Simulation summary

An In atom (bonded to 5 O at 2.08 to 2.25 Å) in low-density a-InGaZnO₄ (ρ = 4.75 g/cm³) (undefected host, quenched structure no. 4) was studied in LAK on r2SCAN geometries (remark: such values missed their lab check, which had only other elements; a learned potential made the glass), where its indium-115 quadrupolar coupling C_Q equals -177 MHz.

Within scalar-relativistic r2SCAN, a single gas-phase pair of neutral N and Ta atoms (most stable electronic state found) is found to have an energy difference ΔE between the second-lowest and lowest electronic configurations found at a separation of 1 Å of 0.56 eV, an energy difference ΔE between the second-lowest and lowest electronic configurations found at a separation of 1.2 Å of 0.09 eV, an energy difference ΔE between the second-lowest and lowest electronic configurations found at a separation of 1.3 Å of 0.04 eV, an energy difference ΔE between the second-lowest and lowest electronic configurations found at a separation of 1.4 Å of 0.11 eV and an energy difference ΔE between the second-lowest and lowest electronic configurations found at a separation of 1.5 Å of 0.14 eV.

one H atom captured in an O vacancy in a-InGaZnO_x (In:Ga:Zn = 3:1:1) (H attached to both Ga (1.56 Å) and In (2.23 Å), 2.56 Å from the closest O, charge state q = +1) was studied in r²SCAN (remark: a learned potential made the glass; this method's wavenumbers just missed their lab check), where its ω_max of H (harmonic) equals 1942 cm^-1 and its Bader charge on H equals -0.45 e.

The reaction [C4H9S]* + Mo(C6H6)2 → [C4H9S]Mo(C6H6)* + C6H6 at a full inhibitor layer of butanethiol (bound by BuSH → C4H9S* + ½ H2; 5.6 per nm²), less one molecule per cell, on bare TiN(100) slab (cell footprint 1.78 nm²) was studied in r2SCAN+rVV10 (remark: not checked against measurements; a structure isn't fully relaxed; from a constrained structure, not a true saddle; the reference layer relaxed to a lower form), where its TS energy relative to separated reactants equals 2.81 eV.

A C atom (bonded to O and 2 C, and to Ni of the surface) of intact adsorbed acetone on clean (110) surface of NiAl (adsorbate coverage of 1.08 per nm²) was studied in PBEsol ΔSCF on r2SCAN+rVV10 geometries (remark: its lab check passed, but had no case like this), where its C 1s XPS peak position on a Fermi-referenced binding-energy scale calibrated with one measured line equals 285.04 eV.

Within transition-state theory on HSE06-D3(BJ)//r2SCAN+rVV10, the reaction Si-H* + AlMe3 → Si-AlMe2* + CH4 (ligand exchange on a hydrogen-ended surface) on Si(100)-(2×1), with one H on each dimer atom (1.18 nm² cell) (remark: not checked against measurements) is found to have a log10(rate/s⁻¹) per free site from the gas at 1 Torr, 100 °C of -5.2, a log10(rate/s⁻¹) per free site from the gas at 1 Torr, 200 °C of -4.1, a log10(rate/s⁻¹) per free site from the gas at 1 Torr, 300 °C of -3.3, a log10(rate/s⁻¹) per free site from the gas at 1 Torr, 400 °C of -2.8, a log10(k/s⁻¹) from the adsorbed state at 100 °C of -0.2 and a log10(k/s⁻¹) from the adsorbed state at 200 °C of 2.4.

An O atom (bonded to 2 In and 1 Zn at 1.99 to 2.05 Å) in amorphous In-Ga-Zn oxide (In:Ga:Zn = 10:1:1) (defect-free, quenched sample 2) was studied in r2SCAN with semicore states (remark: such values missed their lab check; a learned potential made the glass), where its ¹⁷O NMR quadrupolar coupling parameter C_Q equals 4.59 MHz.

the aqueous cleavage of the B-O bond of BF2-OSi(OH)3 (a cluster model of borosilicate glass) by water (3 further explicit waters, in pure water, associative path) was studied in LC-ωPBE-D3(BJ)/SMD//B3LYP-D4 (remark: this method missed its lab check), where its Gibbs free energy of activation ΔG‡ at 25 °C for the greatest climb from the reactants or any previously reached minimum equals 51.1 kJ mol⁻¹ and its log10 of the Eyring rate constant per bond (s⁻¹) in pure water at 25 °C equals 3.8.